Na$_{2}$LiSrCa$_{2}$Mg$_{3}$Sb$_{2}$PTe$_{3}$ in Cm
functional: r²SCANh
volume: 28.4 Å³ per atom

VW in Cmmm, (151) face
functional: PBEsol
surface energy: 3.47 J/m²

WMo$_{2}$Re in Fm$\bar{3}$m, (221) face
functional: r2SCAN
work function: 4.19 eV

MgCdSn$_{2}$P$_{4}$ in I$\bar{4}$, (100) face
functional: r²SCAN+rVV10
surface energy: 0.89 J/m²

Hf$_{2}$Pt$_{2}$InSb in I$\bar{4}$2d
functional: r2SCAN
formation energy: -1.05 eV per atom

YCr(BO$_{3}$)$_{2}$ in R$\bar{3}$
functional: r²SCAN+U
remark: the magnetic order is undecided
net magnetic moment: 0.30 μB per atom

Ni2GeO4 in Fd-3m, temperature: 300, mass of: Ge, mass: 28.1
functional: Boltzmann equation in r²SCAN+U+rVV10, with Ge's mass set to 28.1
remark: without scattering by spins
mean lattice thermal conductivity at 300 K by the Boltzmann equation in r2SCAN+U, with one element's mass changed: 36.47 W/(m K)
lattice thermal conductivity in its best direction at 300 K by the Boltzmann equation in r2SCAN+U, with one element's mass changed: 36.47 W/(m K)
lattice thermal conductivity in its worst direction at 300 K by the Boltzmann equation in r2SCAN+U, with one element's mass changed: 36.47 W/(m K)
ratio of the best direction's lattice thermal conductivity to the worst's at 300 K by the Boltzmann equation in r2SCAN+U, with one element's mass changed: 1.00
mean lattice thermal conductivity with one isotope of each element at 300 K by the Boltzmann equation in r2SCAN+U, with one element's mass changed: 37.60 W/(m K)
lattice thermal conductivity along a at 300 K by the Boltzmann equation in r2SCAN+U, with one element's mass changed: 36.47 W/(m K)

Nb$_{3}$P in I$\bar{4}$, (310) face
functional: r2SCAN
surface energy: 2.29 J/m²

ScHf4N4 in I4/m
functional: the Boltzmann equation for a metal (on r²SCAN's electron-phonon coupling, with PBEsol's spin-orbit correction)
mean free path of electrons at 300 K in r2SCAN, with any correction for spin-orbit coupling: 5.6 nm
phonon-limited resistivity at 300 K: 33.50 μΩ cm
resistivity at 300 K of a square wire 8 nm wide in r2SCAN, with any correction for spin-orbit coupling: 40.9 μΩ cm
Drude lifetime of the electrons at 300 K in r2SCAN, with any correction for spin-orbit coupling: 8.8 fs
ratio of the highest to the lowest resistivity by direction in r2SCAN, with any correction for spin-orbit coupling: 1.43
phonon-limited resistivity at 300 K along the best direction in r2SCAN, with any correction for spin-orbit coupling: 26.78 μΩ cm

Nb$_{4}$BAs$_{3}$ in P6$_{3}$/mmc, (20$\bar{2}$1) face
functional: PBEsol
surface energy: 2.37 J/m²

NaHg$_{3}$ in P6$_{3}$/mmc
functional: r2SCAN
density: 10.64 g/cm³
energy above competing phases: -7 meV/atom
cohesive energy: 0.84 eV/atom
states at Fermi level: 0.30 per eV per atom

Rb$_{4}$BeP$_{2}$ in R$\bar{3}$m
functional: r²SCAN+rVV10
volume: 35.4 Å³ per atom

FeNi6Cu in Fm-3m
functional: r2SCAN
shear modulus: 90 GPa
Young's modulus: 236 GPa

InMoTe$_{2}$Br in Pca2$_{1}$
functional: r²SCAN+rVV10 with independent particles and HSE06's gap
spread of the onset of absorption between polarisations: 0.42 eV
electronic permittivity by independent particles: 11.01
limiting solar efficiency of a film 500 nm thick: 31.4 %
absorption coefficient at 589 nm: 18.27 per μm

Al$_{4}$GeSe$_{3}$S in P1
functional: r²SCAN+rVV10
formation energy: -0.82 eV per atom

ThCr2Si2-type LaNi$_{2}$As$_{2}$
functional: r²SCAN, for the best-conducting or the mean polarisation
remark: above a zero of ε1 at 2.23 eV that is too damped to count
energy of the lowest plasmon for the best-conducting or the mean polarisation: 16.05 eV

Sr$_{3}$W$_{2}$O$_{9}$ in C2/c
functional: r2SCAN
volume: 12.9 Å³ per atom

CdSbP in P4$_{1}$2$_{1}$2, temperature: 600, bands: hse06, carriers: electrons, doping: 19
functional: r²SCAN's bands fitted to HSE06's (with spin-orbit coupling)
band gap of the bands used, in HSE06 with spin-orbit coupling: 1.11 eV

Ge$_{4}$O$_{3}$Se$_{5}$ in P2
functional: r2SCAN
density: 4.31 g/cm³
energy above competing phases: 119 meV/atom
cohesive energy: 3.82 eV/atom

SiC in Pbca
functional: r2SCAN
formation energy: -0.26 eV per atom
measured: SiC (3C, F-43m): formation enthalpy -62.7 kJ/mol (298 K)

Mg$_{3}$Zr$_{4}$N$_{7}$ in I4/mmm, wavelength: 1064, thickness: 10
functional: PBEsol
least plasma energy over polarisations: 2.06 eV
ratio of the second-greatest to the greatest of the three principal plasma energies: 1
width of the clear window above the lowest plasmon: 0.08 eV
reflectance at 1064 nm: 61 %
plasmonic quality −ε1/ε2 at 1064 nm: 1.45
lightness L*: 54

CdZnGe$_{2}$As$_{4}$ in I$\bar{4}$
functional: r²SCAN+rVV10
shear modulus: 37 GPa
Young's modulus: 93 GPa

RuP$_{4}$ (ruthenium tetraphosphide) in C2/c, (130) face
functional: r2SCAN
ionization potential: 5.25 eV

Na$_{2}$Zn$_{4}$W$_{4}$SiO$_{16}$F$_{6}$ in C2/m
functional: r²SCANh
net magnetic moment: 0.00 μB per atom

monoclinic monocalcium gallate
functional: r2SCAN
density: 4.37 g/cm³
energy above competing phases: 1 meV/atom
cohesive energy: 5.19 eV/atom

BaHgGeSe4 in Ama2
functional: r²SCAN+rVV10
bulk modulus: 33 GPa

TiTaIrPtSi2 in Pmm2
functional: PBEsol
volume: 16.9 Å³ per atom

Sr2Dy2CuAuTe3Se3 in P21/m
functional: r²SCAN+rVV10
remark: 4f moments left out
net magnetic moment: 0.00 μB per atom

Nd4TaN5 in C2/m
functional: r²SCAN, from the optical spectrum
plasma energy of the free electrons: 4.19 eV

SiPF$_{7}$ in P2$_{1}$3
functional: HSE06
calculated band gap: 7.69 eV

GeBr$_{2}$ (germanium(II) bromide) in R$\bar{3}$m
functional: Meep, on r²SCAN+D4 with the gap of HSE06
wire-grid extinction ratio at 248 nm: 44.8 dB
wire-grid transmittance at 248 nm: 35 %

Ti$_{5}$WO$_{13}$ in P$\bar{1}$
functional: HSE06
electronic permittivity: 5.70
lowest optical vibration at Γ: 60 cm⁻¹
highest vibration at Γ, with the longitudinal shift: 1018 cm⁻¹